{"formula": "pristine monoclinic ZrO2(-111)", "case": "surface O atom (bonded to 2 Zr, and to Si of the adsorbate; 0.2 Å above the adsorbate-free surface's top heavy atom) beside reacted SiH2I2 (split into H2ISi (on O and Zr) and I (on Zr)), surface coverage 0.75 nm⁻²", "xc": "r2SCAN+rVV10", "remark": "other products may be lower", "shortest O–Zr bond [angstrom]": 2.24, "longest O–Zr bond length [angstrom]": 2.28, "surface–adsorbate O–Si bond length [angstrom]": 1.62}